MgTe, (10-10) film, thickness ≈ 12 Å, Se substituted for the outermost Te / PBE+D3+SOC / electron affinity 3.34 eV